DFT results

With r2SCAN+rVV10, we obtain for orthorhombic C14H14MnN4O4 [Iba2] a V/N of 9.3 A^3/atom.